* Ga₄O₈Ti (#12), interstitial oxygen: r2SCAN with HSE06 band edges unpaired electrons (charge +1) 1, unpaired electrons (charge 0) 0.00, unpaired electrons (charge -2) 0.00
* YAG (Y3Al5O12) (Ia-3d), La on Al's site, site 16a at 0 0 0: r2SCAN with HSE06 band edges (remark: further charges may be stable) unpaired electrons (charge +1) 1, unpaired electrons (charge 0) 0.00
* GeSiS3 (P21/c), Ge vacancy: r2SCAN+rVV10 with HSE06 band edges (remark: further charges may be stable) unpaired electrons (charge 0) 0.00, unpaired electrons (charge -1) 1, unpaired electrons (charge -2) 0.00
* CaAl2Te4 (P4/nbm), Al on Te's site: r2SCAN+rVV10 with HSE06 band edges unpaired electrons (charge +3) 0.00, unpaired electrons (charge +1) 0.00, unpaired electrons (charge 0) 1, unpaired electrons (charge -1) 0.00, unpaired electrons (charge -2) 1
* ordered Mg₀.₅Zn₀.₅Se (#31), antisite zinc on the selenium sublattice, 2a (0, 0.43, 0.13): r2SCAN+rVV10 with HSE06 band edges unpaired electrons (charge +2) 0.00, unpaired electrons (charge +1) 1, unpaired electrons (charge 0) 0.00, unpaired electrons (charge -1) 1
* BrOPr (#129), sulfur at the bromine position: r2SCAN+rVV10 with HSE06 band edges unpaired electrons (charge +3) 0.00, unpaired electrons (charge +2) 1, unpaired electrons (charge +1) 0.00, unpaired electrons (charge 0) 1, unpaired electrons (charge -1) 0.00
* MgB2C2 (Cmce), interstitial B: r2SCAN with HSE06 band edges (remark: further charges may be stable) unpaired electrons (charge +3) 0.00, unpaired electrons (charge +2) 1, unpaired electrons (charge +1) 0.00, unpaired electrons (charge 0) 1
* F₂₂O₂SrZr₆ (#186), chlorine at the oxygen position, on the 2b lattice site, (x, y, z) = (1/3, 2/3, 0.35): r2SCAN with HSE06 band edges (remark: The perfect crystal gains by a distortion that a defect or a carrier set off in another calculation, so it is probably unstable at 0 K, and these numbers are for the undistorted form) unpaired electrons (charge +1) 0.00, unpaired electrons (charge 0) 1, unpaired electrons (charge -1) 0.00
* TiS3 (P21/m), N on S's site, site 2e at 0.62 0.25 0.83: r2SCAN+rVV10 with HSE06 band edges unpaired electrons (charge 0) 1, unpaired electrons (charge -1) 0.00
* hexagonal BMg₃N₃, antisite boron on the nitrogen sublattice, 4e site (0, 0, 0.08): r2SCAN with HSE06 band edges (remark: further charges may be stable) unpaired electrons (charge 0) 2, unpaired electrons (charge -1) 1, unpaired electrons (charge -2) 0.00
* I₃Sc (#148), vacant iodine site: r2SCAN+rVV10 with HSE06 band edges unpaired electrons (charge +1) 0.00, unpaired electrons (charge 0) 1, unpaired electrons (charge -1) 2
* BaF₁₂Sb₂ (#2), interstitial fluorine: r2SCAN+rVV10 with HSE06 band edges unpaired electrons (charge +1) 0.00, unpaired electrons (charge 0) 1, unpaired electrons (charge -1) 0.00